First-principles data

the reaction H2O* → OH* + H* on Rh(111) precovered with 11.9 F per nm² (1.01 nm² cell) was studied in RPBE//rev-vdW-DF2 (remark: not checked against measurements), where its ΔE_rxn (species adsorbed separately) equals 2.12 eV. Within HSE06 hybrid DFT, Fe(Ge) in argutite (germanium dioxide) (spin-polarized, total moment 2 μB at charge state 0 and 3 μB at charge state -1, not the lowest-energy structure but a metastable one at charge state -1) (remark: a lower electronic state was found) is found to have a mass-weighted structural difference ΔQ = (Σ m_i ΔR_i²)^½ between charge states 0 and -1 of 1.24 amu^½ Å and a max. atomic displacement, 0/-1 of 0.13 Å. The P(Si)–F(O) pair in ZrSiO₄ (zirconium silicate) (space group I4₁/amd) (lowest-energy configuration for each charge state) was studied in r2SCAN meta-GGA (remark: not checked against measurements), where its lowest eigenvalue of the elastic dipole tensor in charge state 0 (positive for lattice expansion) equals 0.6 eV, its intermediate eigenvalue of the elastic dipole tensor in charge state 0 (positive for lattice expansion) equals 2.6 eV and its largest eigenvalue of the defect force-dipole tensor at charge 0 (positive when the defect expands the lattice) equals 8.3 eV. A Ga atom (with a share of the trapped electrons; neighbours O at 1.87, 1.88 and 1.98 Å; nearest metal In at 2.64 Å; 1.83 Å from the defect) at an O vacancy (charge 0; the missing O was bonded to 2 In, 1 Ga and 1 Zn; nearest metals In at 1.7 Å, Ga at 1.8 Å, In at 2.7 Å, Zn at 2.7 Å and Ga at 3.6 Å) in a-In–Ga–Zn–O with cation ratio In:Ga:Zn = 3:1:2 was studied in HSE06 on r2SCAN geometries (remark: such values missed their lab check; a learned potential made the glass), where its ⁷¹Ga QCC (C_Q) equals -21.6 MHz and its η_Q equals 0.49. Within HSE06 ΔSCF on r2SCAN geometries, a Zn atom (neighbours O at 1.89, 1.96, 1.98 and 2.05 Å; nearest metal Ga at 2.98 Å; 2.34 Å from the defect) at interstitial H (charge +1; as a hydroxyl; nearest metals Zn at 2.3 Å, Ga at 2.4 Å, Zn at 2.5 Å, Ga at 2.7 Å and Ga at 3.2 Å) in amorphous Ga-Zn mixed oxide with a molar Ga-to-Zn ratio of 2:1 (remark: not checked against measurements; a learned potential made the glass; includes a lasting rearrangement of the glass; without the cell's charged background, about 0.2 eV higher per unit of positive charge) is found to have an E_B(Zn 2p) − ⟨E_B(Zn 2p, defect-free film)⟩ of 0.21 eV. Within r2SCAN on r2SCAN+rVV10 geometries, the adsorbed product of the step N2H4 → NH2* + NH2* (N2H4 dissociates at its N-N bond) on bare Cu(111) (coverage 1.14 per nm²) (remark: the product may have lower forms) is found to have a post-adsorption work function φ of 4.04 eV. Within ωB97M-V/SMD//B3LYP-D4, the breaking of the Ga-As bond in a cluster model of GaAs, Ga(OH)₂(H₂O)-AsH₂, on reaction with HBr in the aqueous phase (3 more waters included explicitly, 1 mol dm⁻³ etchant with its components already associated, metal first takes up the new ligand) (remark: this method missed its lab check; includes the metal's uptake of water; the metal may hold too few waters) is found to have a second-intermediate electronic energy (bond not yet cleaved, incoming non-water group coordinated to the metal, zero at infinitely separated reactants) of -72.4 kJ/mol. the [Ru(C₂H₆O₇P₂)(H₂O)₄]⁺(aq)/[Ru(C₂H₆O₇P₂)(H₂O)₄](aq) half-cell (ligand, in any protonation state: 1-hydroxyethane-1,1-diphosphonate) was studied in ωB97M-V/C-PCM//B3LYP-D4 with no outer waters and a literature proton hydration energy (remark: the same calculation in ωB97M-V/SMD missed its lab check), where its standard-state reduction potential referenced to SHE equals 0.68 V. Vacancy-assisted Ni migration in CoSi₂ (cobalt disilicide) (space group Fm3̄m) (Ni substituting for Si together with an Si vacancy as the initial state, whose lowest-energy solute-vacancy complex places Ni on an Co site) was studied in RPBE on r2SCAN geometries (remark: not checked against measurements; the host rearranges differently round the pair and the lone vacancy), where its solute–vacancy binding energy (positive = attractive) equals 0.40 eV. the reaction Cu(P(CH3)3)(Cp)* → Cu(P(CH3)3)* + (Cp)* on Al/Cu-terminated θ-CuAl2(101) was studied in optB88-vdW//rev-vdW-DF2 (remark: this method puts whole depositions too far uphill; a bond is so stretched that an adsorbate may be little more than its pieces), where its ΔE_rxn (species adsorbed separately) equals -0.83 eV. Within HSE06 hybrid DFT, O vacancy near the amorphous HfO₂/amorphous SiO₂ interface (model 2) (1.2 Å into the amorphous SiO2 from interface 1, total charge 0, reaction: Si-Si + H2O → Si-OH + H-Si) (remark: one path at one site in one model; not checked against measurements) is found to have an E_a (forward) of 2.15 eV, a back-reaction barrier, E_b,rev of 2.23 eV and a ΔE_rxn of -0.09 eV. Within r2SCAN meta-GGA, a suspended (111)-oriented film, 0.71 nm in thickness, of Ag (silver) (space group Fm3̄m) (3 atomic layers thick, top surface covered by an ordered nitrogen overlayer at 6.9 atoms nm⁻²) (remark: magnetic here, unlike the bulk, perhaps spuriously; the adsorbed layer is unstable against desorbing as molecules) is found to have a highest atom-resolved magnetic moment of 0.06 Bohr magnetons, a minimum atomic magnetic moment m_min (negative when opposite to the largest moment) of 0.00 Bohr magnetons and a Σμ_i over all atoms in the 7-atom cell of 0.07 Bohr magnetons. A Ga atom (bonded to 5 O at 1.88 to 2.02 Å) in Ga₂O₃ in the amorphous phase (undefected host, quenched structure no. 8) was studied in r2SCAN with semicore states (remark: such values missed their lab check; a learned potential made the glass; the sign means little, as η is near 1), where its ⁷¹Ga QCC (C_Q) equals 13.8 MHz. Within DD-r2SCAN, Va(N) in BN (boron nitride) (space group F4̄3m) (net spin moment: 0 μB for charge +3, 1 μB for charge +2) (remark: such values missed their lab check) is found to have a relaxation energy in charge state +3, from the equilibrium geometry of charge state +2 of 0.98 eV, a S_HR in charge state +3, from the geometry of charge state +2 of 9.7, an effective harmonic phonon energy of the q = +3 potential energy curve in the +3/+2 configuration coordinate diagram of 95 meV, a relaxation energy in charge state +2, from the equilibrium geometry of charge state +3 of 0.94 eV, a S_HR in charge state +2, from the geometry of charge state +3 of 9.3 and an effective harmonic phonon energy of the q = +2 potential energy curve in the +3/+2 configuration coordinate diagram of 94 meV. Within DFT (PBEsol), the band of the C-H stretch of CH bonded to three Si (one mode per cell) at the reacting site before the step Cl* + H* → HCl(g) (at the two atoms of one dimer (Si-Cl and C-H)) on otherwise clean Si(001)-(2×1) surface (cell area 2.4 nm²) is found to have a mean bond distance of the stretching bonds of 1.111 Å. Within r2SCAN on r2SCAN+rVV10 geometries, a surface Ga atom (bonded to 3 As, and to Cl of the adsorbate; 0.3 Å below the adsorbate-free surface's top heavy atom) beside the adsorbed product of the step TiCl4 → TiCl3* + Cl* on clean GaAs(110) surface (0.74 nm⁻² coverage) (remark: the product may have lower forms) is found to have a ground-state partial charge on Ga from Bader analysis of 0.93 e and a Bader atomic charge q(Ga) in the core-hole final state, hole charge counted of 0.93 e. Within LAK on r2SCAN geometries, an In atom (bonded to 5 O; 2.85 Å from the defect) at an O vacancy holding one H (charge -1; as H on metal; the missing O was bonded to 4 In; nearest metals In at 1.7 Å, In at 2.4 Å, In at 2.4 Å, In at 2.8 Å and Zn at 3.4 Å) in amorphous In-Zn oxide (In:Zn = 5:1) (remark: such values missed their lab check, which had only other elements; a learned potential made the glass; metals trap two of the electrons, and in HSE06 such forms are almost never as stable as charge +1) is found to have a ¹¹⁵In quadrupole coupling C_Q (eQV_zz/h) of -313 MHz. The band of the Hf-Cl stretch of Cl bonded to Hf (mixed with the antisymmetric Zr-O stretch of O bonded to Hf and two Zr; one mode per cell) at the reacting site after the step O-H* + HfCl4 → O-HfCl3* + HCl on hydroxylated monoclinic ZrO2(-111), with 4.5 bridging OH per nm² (1.3 nm² cell) was studied in r2SCAN+rVV10 (remark: not checked against measurements; the product may have lower forms; less sure, as it couples to atoms that were held), where its out-of-plane IR intensity per cell equals 10 km/mol. The Liᵢ–Na(Zn) pair in wurtzite zinc oxide (space group P6₃mc) (charge 0, Cs symmetry, local vibrational mode: the 2nd highest of 2) was studied in r2SCAN meta-GGA (remark: its lab check passed, but had no case like this; the structure may be metastable in r2SCAN; may lie within the host's longitudinal optical band), where its change in harmonic vibrational wavenumber on substituting ⁶Li for ⁷Li in the defect equals 10.9 cm-1. Ni dissolved in Ta (tantalum) (space group P4₂/mnm) was studied in PBEsol on r2SCAN geometries (remark: the same calculation in r2SCAN missed its lab check; this route is in doubt), where its equilibrium interstitial diffusion activation energy Q, measured from its lowest-energy site equals 2.86 eV. Within r2SCAN+rVV10, a shorted capacitor of polar (Pca21) Hf0.5Zr0.5O2 (001) between W(110) electrodes (8 cation planes thick, ordered alloy, bcc W strained to fit the film, abrupt single-domain model, polarization counted from cubic fluorite, with Mg in place of all the outermost cations and 1 O removed for each outermost cation at its top interface, polarized away from the top interface, at the interface that the polarization points toward) (remark: not checked against measurements; the film became distorted at an interface) is found to have an interplanar distance from the film's interfacial cation layer to the nearest electrode plane of 2.59 Å, an intralayer buckling of the electrode's 1st layer of 0.34 Å, an areal Bader charge density of the nearer half of the electrode of 0.08 e/nm², an average Bader charge of the film's outermost O atoms of -1.26 e and a signed distance from the film's outermost cation plane to its outermost oxygen atom (outward positive) of 0.94 Å. A surface O atom (bonded to 3 Al, and to C of the adsorbate; 0.1 Å below the adsorbate-free surface's top heavy atom) beside intact adsorbed CH2 on bare α-Al2O3(0001) (coverage 0.73 per nm²) was studied in r2SCAN+rVV10, where its shortest O-Al bond distance equals 1.84 Å, its longest O-Al bond distance equals 1.96 Å and its d(O–C_ads) equals 1.55 Å. Within rev-vdW-DF2, atomic O on TaSi₂(101̄2), Si termination, precovered by 5.9 O per nm² (surface cell area 1.53 nm²) (remark: this method missed its lab check on clean surfaces; the surface itself rearranges) is found to have a ΔE_f [H₂O(g)/H₂(g) reference] of -1.74 eV and a coverage-induced change in adsorption energy from the clean surface (positive if weaker) of -0.25 eV. Within LAK on r2SCAN geometries, a Zn atom (bonded to 4 O; 2.69 Å from the defect) at an O vacancy holding two H (charge +2; as one H on metal and a hydroxyl; the missing O was bonded to 2 Ga and 2 Zn; nearest metals Zn at 1.5 Å, Ga at 1.9 Å, Zn at 2.2 Å, Ga at 2.3 Å and Ga at 3.3 Å) in a-In–Ga–Zn–O with cation ratio In:Ga:Zn = 1:3:2 (remark: such values missed their lab check; a learned potential made the glass) is found to have a zinc-67 quadrupolar coupling C_Q of 31.3 MHz. the fourth transition state in the aqueous cleavage of the V-O bond of VO(OH)2-OVO(OH)2 (a cluster model of V2O5) by H2O2 (keeping its O-O bond) (3 further explicit waters, etchant at 1 mol/L, a path on which the metal first binds the new group; at this point: V-O breaks) was studied in B3LYP-D4/C-PCM, where its internuclear distance of the scissile V–O bond to the leaving group equals 3.049 Å and its magnitude of the imaginary vibrational frequency equals 66 cm-1. Within DFT (PBEsol), a single Co adatom on Al(111) with Mn in a quarter of its top layer (remark: the same calculation in r2SCAN+rVV10 missed its lab check on metal adatoms; functionals disagree on its spin; the added element's arrangement is assumed; one such structure, met by chance) is found to have an adsorption energy from the free atom, once it has entered or rearranged the surface of -6.063 eV. the aqueous-phase hydrolysis of the Si-O linkage by H₃O⁺ in the Si(OH)F₂-OSi(OH)₃ cluster representing SiO₂ (3 additional explicit water molecules, 1 M etchant, associative mechanism) was studied in ωB97M-V/SMD//B3LYP-D4 (remark: this method missed its lab check; in ωB97M-V/SMD it lies below a neighboring minimum, so is no barrier from that side; probably too high, as the hydronium must stay beside the bond), where its free energy of the H-transfer transition state TS3 relative to the isolated reactants at 25 °C equals 69.9 kJ/mol. Within r2SCAN+rVV10, the etch step (*N)2(*NH)SiF + HF(g) → (*N)(*NH)SiF2 + *NH (HF breaking the Si-N back bond (to *N), with a neighbouring group of the surface as the proton's relay) on a-Si₃N₄ with 4.3 NH₂/nm² and 4.3 NH/nm² (reacting Si: initial d(Si-F) = 1.61 Å, d(Si-N) = 1.70, 1.78, 1.82 Å, 1.82 Å bond broken, 1.16 nm² supercell) (remark: one patch of a glass that a learned potential made; one site of one small amorphous model; the surface is metastable, as it has a lower form) is found to have a slab HOMO energy vs. vacuum before the reaction step of -4.74 eV and an E_LUMO (slab, before reaction, vs. vacuum) of -0.89 eV. Ni(Al) in luzonite Ga₀.₇₅Al₀.₂₅As (space group P4̄3m) (ordered phase of the alloy) was studied in HSE06 hybrid DFT (remark: this method missed its lab check), where its highest stable charge state equals 0.00 e. the transition-state structure for F diffusing into TiSi(210) (Si/Ti termination) (axes b < c < a, the most weakly bound atom of an adsorbed layer of 10.3 F atoms/nm² (10 per cell), with the others left on the surface, between its most stable site up to 2.15 Å deep and that 2.15 to 4.3 Å deep) was studied in rev-vdW-DF2, where its ν_⊥(F) (lower of two modes perpendicular to the path, fixed host) equals 320 cm-1 and its larger of the two fluorine normal-mode frequencies transverse to the reaction path with the host immobilized equals 398 cm-1. Within r2SCAN+rVV10//rev-vdW-DF2, the reaction Al(dmap)Cl2* → Al(dmap)Cl* + Cl* on Al-terminated Ni2Al3(10-11) (dmap: 1-dimethylamino-2-propoxide) (remark: the same calculation in rev-vdW-DF2 missed its lab check) is found to have a reaction barrier measured from the adsorbed reactant of 0.07 eV and a TS energy vs. gas-phase reactant of -2.12 eV. Within r2SCAN meta-GGA, Al substituting for Si at the coincidence interface of tetragonal MoSi2(110) with O-terminated α-quartz SiO2(0001) (one solute atom per 1.59 nm², matched at 9:7 surface cells, rotated by 19°, SiO2 strained by 4.4% and 4%) (remark: not checked against measurements; an idealized interface, with no sites tried inside the SiO2; the partner has distorted) is found to have a solute segregation energy to the energetically preferred site from a substitutional site in bulk MoSi₂ (negative if bound) of -0.88 eV.